At the LAK on r2SCAN geometries level, an O atom (bonded to 2 Ga and 1 Zn; 3.64 Å from the defect) at an O vacancy (charge +2; the missing O was bonded to 1 Ga and 3 Zn; nearest metals Zn at 1.7 Å, Zn at 2.4 Å, Ga at 2.4 Å, Zn at 3.0 Å and Ga at 3.3 Å) in amorphous phase of In-Ga-Zn-O with 1:1:2 cation stoichiometry (remark: such values missed their lab check; a learned potential made the glass; includes a lasting rearrangement of the glass) shows a quadrupole coupling C_Q of ¹⁷O of -3.23 MHz. At the HSE06 on r2SCAN geometries level, an O atom (bonded to 1 In and 3 Zn; 3.49 Å from the defect) (the lower in coupling of 2 such) at an O vacancy with one H 3.7 Å away (charge -1; as H on metal; the missing O was bonded to 2 In and 2 Zn; the metals nearest to the vacant site are Zn at 1.8 Å, In at 2.0 Å, Zn at 2.3 Å, In at 2.7 Å and In at 3.4 Å) in amorphous phase of In-Ga-Zn-O with 5:1:6 cation stoichiometry (remark: such values missed their lab check; a learned potential made the glass; it may ionize in a larger cell; metals trap two of the electrons, and in HSE06 such forms are almost never as stable as charge +1) shows a quadrupole coupling C_Q of ¹⁷O of 1.45 MHz. At the DFT-r2SCAN level, an O atom (bonded to 2 Ga and 1 Zn; 2.79 Å from the defect) at an O vacancy (charge 0; the missing O was bonded to 2 Ga and 1 Zn; nearest metals Ga at 1.2 Å, Ga at 1.6 Å, Zn at 2.1 Å, Zn at 2.8 Å and Ga at 3.2 Å) in amorphous GaZnO_x (Ga/Zn = 1/1) (remark: such values missed their lab check; a learned potential made the glass) shows a quadrupole coupling C_Q of ¹⁷O of 4.39 MHz and a field-gradient asymmetry η of 0.60. According to HSE06 on r2SCAN geometries, an O atom (bonded to 3 Ga; 2.27 Å from the defect) at an O vacancy with one H 2.9 Å away (charge -1; as H on metal; the missing O was bonded to 4 Ga; the metals nearest to the vacant site are Ga at 1.4 Å, Ga at 1.5 Å, Ga at 2.4 Å, Ga at 3.5 Å and Ga at 3.8 Å) in amorphous InGaO_x (In/Ga = 1/5) (remark: such values missed their lab check; a learned potential made the glass; metals trap two of the electrons, and in HSE06 such forms are almost never as stable as charge +1) has a quadrupole coupling C_Q of ¹⁷O of 5.57 MHz. At the LAK on r2SCAN geometries level, an O atom (bonded to 3 Ga at 1.88 to 1.89 Å) (the lower in coupling of 2 such) in amorphous GaZnO_x (Ga/Zn = 5/1) (no defects, quench #6) (remark: such values missed their lab check; a learned potential made the glass) shows a quadrupole coupling C_Q of ¹⁷O of 5.36 MHz. At the HSE06 on r2SCAN geometries level, an O atom (bonded to 1 In and 3 Zn; 3.04 Å from the defect) at an O vacancy (charge +2; the missing O was bonded to 2 In and 2 Zn; nearest metals In at 2.4 Å, In at 2.5 Å, Zn at 2.6 Å, Zn at 2.6 Å and Zn at 3.4 Å) in amorphous InZnO_x (In/Zn = 1/5) (remark: such values missed their lab check; a learned potential made the glass) shows a quadrupole coupling C_Q of ¹⁷O of 1.77 MHz. At the r2SCAN with semicore states level, an O atom (bonded to 3 In and 1 Ga at 1.85 to 2.38 Å) in amorphous phase of In-Ga-Zn-O with 10:1:1 cation stoichiometry (no defects, quench #5) (remark: such values missed their lab check; a learned potential made the glass) shows a quadrupole coupling C_Q of ¹⁷O of -3.80 MHz. According to LAK on r2SCAN geometries, an O atom (bonded to 4 In; 3.08 Å from the defect) at an O vacancy holding one H (charge +1; as H on metal; the missing O was bonded to 4 In; nearest metals In at 1.9 Å, In at 2.2 Å, In at 2.2 Å, In at 2.7 Å and In at 3.4 Å) in a-In2O3 (remark: such values missed their lab check; a learned potential made the glass) has a quadrupole coupling C_Q of ¹⁷O of 2.60 MHz.